F [I4/m], at 1 GPa by MS-PBEl → calculated Eg^dir 4.170 eV
cubic TaIrGe [F-43m, cubic], +2.4% biaxial strain in the (110) plane, other dimensions held by PBEsol → elastic strain energy 27.92 meV/atom, avg. in-plane stress (+ = tension) 10.49 GPa
trigonal Ge4Si3C [P3m1, trigonal] by PBEsol (remark: without LO-TO splitting) → ω_max(Γ) 617 cm^-1
SrIr3Ga2 [P6/mmm] by PET-OMat-S (machine-learned potential) → bulk elastic modulus 149 GPa
monoclinic CsK2Ag2H5 [C2/m, monoclinic] by PBEsol → calculated density 3.965 g/cm^3, average nearest-neighbor distance 2.292 Å, cell parameter a 12.10 Å, b-axis length 3.272 Å, c-axis lattice parameter 10.01 Å, conventional unit-cell parameter β 114.1 degrees
BaNiIn [P-6m2] by r²SCAN+rVV10 → V/N 28.2 Å3/atom
monoclinic CoSn2I6 [C2/m, monoclinic], on the lattice of CoPb2I6 by rVV10 → maximum site-projected spin moment 2.389 μB
BeMn3O6 [R3] by PBEsol+SOC → maximum site-projected spin moment 4.199 μB, maximum absolute local orbital moment 0.018 μB